Computed values

the reaction Rh(acac)(cod)* → Rh(cyclo[CH2CH2CHCHCH2CHCHCH])(acac)* + H* on Rh(111) precovered with 15.9 Zn per nm², 1.57 nm² cell, acac: acetylacetonate, cod: 1,5-cyclooctadiene by RPBE//rev-vdW-DF2 => energy of the transition state relative to the gas-phase reactant 3.15 eV